Q: What does RPBE ΔSCF on r²SCAN+rVV10 geometries give for a surface Ru atom (bonded to 9 Ru, and to O of the adsorbate; level with the adsorbate-free surface's top heavy atom; one of 2 alike) beside the adsorbed product of the step OMe* → H2C=O* + H* (earlier: OMe is adsorbed alone) on uncovered (0001) face of ruthenium (adsorbate coverage of 0.99 per nm²) (remark: the product may have lower forms)?
A: The EB(Ru 3d5/2) (EF = 0, calibrated to one experimental line) is 279.81 eV and the ΔEB(Ru 3d5/2) relative to the substrate line is -0.19 eV.

Task: estimate the PBEsol ΔSCF on r²SCAN+rVV10 geometries result for a surface Ru atom (bonded to 6 Al and 4 Ru, and to F of the adsorbate; level with the adsorbate-free surface's top heavy atom; one of 2 alike) beside reacted MoF6 (split into F5Mo (on Al and Ru) and F (on Al and Ru)) on clean RuAl(110) slab (adsorbate coverage of 1.00 per nm²) (remark: its lab check passed, but had no case like this; its calibration, in a metal, may not carry over; other products may be lower).
Answer: EB(Ru 3d5/2) (EF = 0, calibrated to one experimental line) 278.56 eV